- CuLa3O6 in P2/m, (012) facet: r²SCAN+U+rVV10 surface formation energy 1.18 J/m^2
- CsTl3Sn4S6 in R3, (11-20) surface: r²SCAN+rVV10 surface formation energy 0.22 J/m^2